orthorhombic FeLi2GeSe4 (Pmn21)
functional: PET-OMat-S (machine-learned potential)
formation energy: -0.62 eV/atom

rhombohedral AgRh3La2 (R-3m)
functional: vdW-DF3-opt1
volume per atom: 19.2 Å³/atom